am-SiO2 with a surface concentration of 4.1 Si-CH3 moieties per nm², C atom (in C6H10; bonded to 2 H and 2 C; one of 2 alike) of reacted 3-hexyne (turned into C7H13 (with CH3 from the slab, on Si)), coverage 0.69 × 10¹⁴ cm⁻²; r2SCAN ΔSCF on r2SCAN+rVV10 geometries (remark: not checked against measurements; one small patch, and a learned potential made the glass; other products may be lower); core-level C 1s binding-energy shift (relative to C bonded to 2 H and 2 C in gaseous hexyne) -1.86 eV; initial-state part of the C 1s shift (relative to C bonded to 2 H and 2 C in gaseous hexyne) -0.72 eV; final-state (screening) part of the C 1s shift (relative to C bonded to 2 H and 2 C in gaseous hexyne) -1.14 eV
beta-gallium(III) oxide [No. 12], H_i-V_Ga, charge -1, spin 1/2, on the Ga site with 4 O at a mean 1.84 Å, about Cs symmetry, nucleus: O with 2 Ga at 1.98 Å, with the most spin; HSE06; a_iso(¹⁷O) -47.1 MHz; uniaxial hyperfine constant b of the oxygen-17 nucleus (A∥ = a + 2b) -135 MHz; ¹⁷O quadrupole coupling constant -14.7 MHz; η_EFG 0.31; atomic spin population (Voronoi partitioning) 0.932 electrons; local s-channel spin population (PAW-sphere projection) 0.013 electrons
dissociation of adsorbed Al(CH3)F2 into adsorbed Al(CH3)F and F on Mo(321); RPBE//rev-vdW-DF2 (remark: this method puts whole depositions too far uphill); reaction energy with each species adsorbed separately -0.29 eV
amorphous In-Ga oxide (In:Ga = 1:5), Ga atom (neighbours O at 1.83, 1.84 and 1.93 Å; H at 1.63 Å; nearest metal In at 2.93 Å; 1.63 Å from the defect) at an O vacancy holding one H (charge 0; as H on metal; the missing O was bonded to 1 In and 2 Ga; nearest metals In at 1.9 Å, Ga at 2.0 Å, Ga at 2.3 Å, Ga at 3.2 Å and Ga at 3.6 Å); r2SCAN (remark: a learned potential made the glass; this form is never the stable one in HSE06); l = 0 component of the spin population in the atom's PAW augmentation sphere 0.025 electrons; spin-up minus spin-down p occupancy of the atom's PAW sphere 0.040 electrons; d contribution to the atomic spin moment inside the PAW sphere 0.008 electrons
amorphous Al2O3 surface model (OH coverage = 7.2 nm⁻²), band of the O-H stretch of OH bonded to two Al (the highest in wavenumber of 3 such; one mode per cell), 1.1 nm² per periodic cell; rev-vdW-DF2 (remark: not checked against measurements; one small patch, and a learned potential made the glass); IIR per cell (E ⊥ surface) 27 km/mol
Si(100) (2×1) reconstructed surface with every dimer atom capped by one H, tetrakis(ethylmethylamido)hafnium adsorbed, in-plane cell area 1.18 nm²; transition-state theory on ωB97M-V//r2SCAN+rVV10 (remark: not checked against measurements); activation energy of non-dissociative desorption at 250 °C (Arrhenius) 0.91 eV; log10 of the rate coefficient for molecular desorption in s⁻¹ at 150 °C 8.8; log10 of the rate coefficient for molecular desorption in s⁻¹ at 250 °C 10.9; log10 of the rate coefficient for molecular desorption in s⁻¹ at 350 °C 12.3
m-Hf0.5Zr0.5O2 (111) slab in vacuum (P21/c, 5 cation layers), alternating planes of hafnium and zirconium, uptake of 5 H2O per 49 Å² cell on each face; LDA on r2SCAN+rVV10 geometries (remark: not checked against measurements; some molecules are loosely bound and turn easily; sensitive to the arrangement of H); unsigned vacuum potential jump ΔV_vac between opposite faces 0.09 eV
Si0.5Ge0.5(100)-(2×1), with one H on each dimer atom, C atom (in C12H15Ru; bonded to H and 2 C; one of 3 alike) of reacted (benzene)(1,3-cyclohexadiene)ruthenium (turned into C12H15Ru (with H from the slab, on Si)), coverage 0.82 per nm²; HSE06 ΔSCF on r2SCAN+rVV10 geometries (remark: not checked against measurements; one random arrangement of the alloy; other products may be lower; less sure, as electrons probably drifted into a level that the hole pulls down); core-level C 1s binding-energy shift (relative to C bonded to H, 2 C and Ru in gaseous Ru(C6H6)(chd), 1.41, 1.42 and 2.24 Å from its heavy neighbours) -0.80 eV
the aqueous cleavage of the Si-O bond of Si(OH)3-OAl(OH)3⁻ (a cluster model of a silicate of Al) by water, 3 further explicit waters, in pure water, associative path; PBE0-D3(BJ)/SMD//B3LYP-D4 (remark: this method missed its lab check; the change with temperature is unreliable; the metal has fewer neighbors than in many solids, so may react far more easily than its film; the metal may hold too few waters; forms with a further bridge, which can be much lower, were left out); log₁₀(k_TST/s⁻¹) per bond (pure H₂O, 80 °C) -4.1; log₁₀(k_TST/s⁻¹) per bond (pure H₂O, 160 °C) -2.9
monoclinic zirconium dioxide, F_i-F_O, minimum-energy configuration at every charge state; r2SCAN (remark: not checked against measurements); (+/0) defect level above the top of the valence band 0.04 eV; shift per unit pressure of the (+1/0) defect level measured from the valence band edge, ET − EV -20 meV/GPa; ∂(E_CBM − ε(+1/0))/∂P 21 meV/GPa
bare Ru(0001), reaction [C5H9O2]* + Ru(tmm)(CO)3 → [C5H9O2]Ru(tmm)(CO)2* + CO (Ru(tmm)(CO)3 = tricarbonyl(trimethylenemethane)ruthenium) at a full inhibitor layer of pivalic acid (bound by tBuCOOH → C5H9O2* + ½ H2; 3.8 per nm²), less one molecule per cell,, 1.57 nm² cell, gas at 10 Pa; transition-state theory on rev-vdW-DF2//r2SCAN+rVV10 (remark: not checked against measurements; from a constrained structure, not a true saddle; the products lie above the transition state; with estimated vibrations); lg(k/s⁻¹) for the reaction starting from the adsorbed state, 250 °C 3.0
bare TiN(100), reaction MoO2Cl2 → MoO2Cl2* (between the inhibitors) at a full inhibitor layer of pivalic acid (bound by tBuCOOH → C5H9O2* + ½ H2; 3.9 per nm²), less one molecule per cell,, 1.78 nm² cell; r2SCAN+rVV10 (remark: not checked against measurements; the top may be a constrained point on the way into the layer); transition-state level, with the zero of energy at the separated reactants -0.60 eV
clean tungsten (110) surface, reaction HfCl4 → HfCl3* + Cl* at a full inhibitor layer of 1,3-dimethylimidazol-2-ylidene (bound by IMe → C5H7N2* + ½ H2; 3.4 per nm²), less one molecule per cell,, surface cell area 1.48 nm², p = 10 Pa; transition-state theory on optB88-vdW//r2SCAN+rVV10 (remark: not checked against measurements; with estimated vibrations); common logarithm of the net per-site reaction rate in s⁻¹ at 150 °C, competition from other reactions ignored 4.2; common logarithm of the net per-site reaction rate in s⁻¹ at 250 °C, competition from other reactions ignored 4.1; common logarithm of the net per-site reaction rate in s⁻¹ at 350 °C, competition from other reactions ignored 3.6
gas-phase ion-pair formation e⁻ + HfF4(NCMe) → HfF3(NCMe)⁺ + F⁻ + e⁻, NCMe: acetonitrile; PBE0-D3(BJ)//ωB97X-D3(BJ) (remark: not checked against measurements); thermodynamic threshold (T = 0 K) 8.97 eV
amorphous-phase InGaZnO4, In atom (with a share of the trapped electrons; neighbours O at 2.19, 2.20, 2.23, 2.24 and 2.28 Å; nearest metal Ga at 2.95 Å; 1.85 Å from the defect) at an O vacancy (charge 0; the missing O was bonded to 3 In and 1 Ga; nearest metals Ga at 1.4 Å, In at 1.9 Å, In at 2.2 Å, In at 2.6 Å and Ga at 3.4 Å); r2SCAN (remark: not checked against measurements; a learned potential made the glass; with the core hole its sign may differ); In 1s binding energy shift without final-state effects, relative to the In average in the defect-free film 0.31 eV; initial-state chemical shift of the In 1s XPS binding energy from the same atom's defect-free value 0.43 eV
wurtzite gallium(III) nitride, point defect Pt_i, minimum-energy configuration at every charge state; HSE06 (remark: not checked against measurements); lowest principal value of the defect elastic dipole, q = +1, Fermi energy at the valence-band maximum (expansion positive) 25.4 eV; intermediate principal component of the defect elastic dipole in charge state +1, Fermi energy at the valence-band maximum, positive for a defect that expands the host 27.2 eV; largest elastic dipole eigenvalue at charge +1, Fermi energy at the valence-band maximum (positive if the lattice expands) 33.4 eV
O-Ru(EtCp)* on amorphous Ta2O5 (4.7 OH nm⁻²) formed from Ru(EtCp)2 and O-H* by EtCpH elimination, reaction Ru(EtCp)* + H2 → RuH* + EtCpH, in-plane cell area 1.27 nm²; rev-vdW-DF2//r2SCAN+rVV10 (remark: not checked against measurements; a lower path may exist; one patch of a glass that a learned potential made; the saddle covers only part of the step; the slab has a lower form); transition-state level, with the zero of energy at the separated reactants 0.90 eV
amorphous In-Ga-Zn oxide (In:Ga:Zn = 2:2:1), O atom (bonded to 1 In, 1 Ga and 1 Zn at 1.82 to 2.11 Å), defect-free, quenched sample 6; r2SCAN with semicore states (remark: such values missed their lab check; a learned potential made the glass); ¹⁷O NMR quadrupolar coupling parameter C_Q -3.16 MHz
aqueous cleavage of the Si-N bond of Si(OH)3-NHSiH3 (a cluster model of silicon nitride) by HO2⁻ (keeping its O-O bond), 3 additional explicit water molecules, 1 M etchant, associative mechanism; LC-ωPBE-D3(BJ)/SMD//B3LYP-D4 (remark: this method missed its lab check); Gibbs energy of the third reaction intermediate (adduct) minus the summed Gibbs energies of the individual reactants at 25 °C 21.1 kJ mol⁻¹; G(product complex) − G(separated reactants) at 25 °C -20.2 kJ mol⁻¹
reaction MoO2Br2(g) + 5/2 Si2H6(g) → MoSi2(s) + SiBr2(g) + 2 SiO(g) + 15/2 H2(g); optB88-vdW//rev-vdW-DF2 (remark: this method missed its lab check, putting depositions too far uphill); electronic energy change of the reaction, ΔE 1.46 eV; reaction free energy at 200 °C with each gas at 1 bar -2.70 eV; reaction free energy at 300 °C with each gas at 1 bar -3.48 eV; reaction free energy at 400 °C with each gas at 1 bar -4.27 eV
ZnO(10-10)-supported Cu_4 (clean surface, wurtzite phase), non-reacted adsorption configuration; r2SCAN+rVV10 (remark: this method missed its lab check; the flat form isn't level); energy of the heaped or upright form less the flat-lying form 0.55 eV
otherwise H-covered 4H-SiC(11-20), reaction CH3* + H* → CH4(g) (recombinative desorption) at two bonded surface atoms (Si-CH3 and C-H), 1.07 nm² cell; HSE06-D3(BJ)//r2SCAN+rVV10 (remark: not checked against measurements); energy of reaction to the separated products 2.85 eV; reaction energy to the adsorbed products, before desorption 2.62 eV; energy needed to release the adsorbed product into the gas phase 0.23 eV
AuCu3-type LuPd3, r2SCAN-optimized geometry; HSE06; Fermi velocity averaged over the Fermi surface 9.09 ×10⁵ m/s
amorphous In-Ga-Zn oxide (In:Ga:Zn = 1:3:6), Ga atom (neighbours O at 1.78, 1.78 and 1.86 Å; nearest metal Zn at 3.03 Å; 1.82 Å from the defect) with the most spin in its sphere at an O vacancy (charge +1; the missing O was bonded to 1 Ga and 3 Zn; nearest metals Ga at 1.8 Å, Zn at 1.9 Å, Zn at 2.1 Å, Zn at 2.6 Å and Zn at 3.3 Å); HSE06 on r2SCAN geometries (remark: not checked against measurements; a learned potential made the glass; this method's Ga and In couplings were 30 to 70% too small in two measured radicals; the isotropic part lacks core polarization; this form is never the stable one in HSE06); Ga-69 isotropic HFCC 579 MHz; ⁶⁹Ga principal HFCC (smallest in magnitude) 534 MHz; principal ⁶⁹Ga HFCC (middle in magnitude) 539 MHz; largest-magnitude principal component of the gallium-69 hyperfine interaction 663 MHz
rhombohedral molybdenum disulphide, point defect B_Mo; r2SCAN+rVV10 with HSE06 band edges (remark: this method missed its lab check on levels); no-phonon line energy for electron trapping by the defect in charge state 0 1.04 eV; reorganization energy for electron capture by the q = 0 defect 0.04 eV; PL FWHM (300 K, electron capture, initial charge 0) 0.11 eV
clean (111) surface of platinum, one impact of a neutral 6.8 eV Xe atom, incidence angle 45° from the surface normal, impact parameters 0.94 and 1.90 Å to two top-layer Pt atoms, slab at 0 K, at peak force on the projectile; r2SCAN (remark: not checked against measurements; one trajectory, not a mean); E_pot relative to the resting slab plus the isolated projectile 1.71 eV
diamond (carbon), point defect O_C, in the q = +2 charge state; PBEsol (partly with r2SCAN force constants) + T-matrix (remark: not checked against measurements; from a small supercell, whose images affect the defect strongly); resonance frequency for phonon scattering 8.2 THz
gaseous TiCl(NH2)3⁻, doublet, anion of: triamidochlorotitanium; ωB97X-D3(BJ); maximum N–Ti–N valence angle 115 °
β-silicon nitride, point defect N_Si, charge 0, C1 symmetry, local vibrational mode: the 2nd highest of 3 found about its light atoms, in a phonon gap; HSE06 at r2SCAN's lattice (remark: its lab check passed, but had no case like this; further local modes may be missing); harmonic vibrational wavenumber 800 cm⁻¹
monoclinic hafnia [No. 14], N_O-F_O, 0 charge state, on two oxygen sites, the first with 3 hafnium neighbors at 2.04–2.14 Å, the second with 4 at 2.14–2.25 Å; r2SCAN (remark: such values missed their lab check); initial-state O 1s core-level binding energy shift relative to the pristine crystal for an atom 2.6 Å from the defect center -0.05 eV; initial-state O 1s core-level binding energy shift relative to the pristine crystal for an atom 2.7 Å from the defect center -0.01 eV; initial-state O 1s core-level binding energy shift relative to the pristine crystal for an atom 2.8 Å from the defect center -0.05 eV; initial-state O 1s core-level binding energy shift relative to the pristine crystal for an atom 2.9 Å from the defect center -0.03 eV; initial-state contribution to the O 1s XPS binding-energy shift from the pristine crystal, averaged over 3 atoms 3.1 Å from the defect centre -0.01 eV; initial-state O 1s core-level binding energy shift relative to the pristine crystal for an atom 3.3 Å from the defect center 0.04 eV
ZnO:Se (P63mc, [Se] = 2.6×10²¹ cm⁻³, 6.25% of O sites), regularly spaced neutral dopants, constrained to the pristine r2SCAN cell, no SO coupling; r2SCAN (remark: not checked against measurements); rms electron–impurity matrix element times supercell volume at momentum transfer 0.60 Å⁻¹, 1.05 eV from the band edge 46 eV Å³
bare Cu2O(111), ordered monolayer of the phosphonic acid C6H2F5O3P (R-PO(OH)2 → RPO3H* + H*, R = pentafluorophenyl, H* on a surface anion); optB88-vdW on rev-vdW-DF2 geometries (remark: this kind of calculation missed its lab check; a non-stoichiometric surface may be more stable; at one density or more, includes a rearrangement of the surface; at one density or more, a proton has passed between the heads, so the equation gives their average form); more stable of the coverages 2.15 and 3.23 by energy per molecule 3.23 molecules/nm²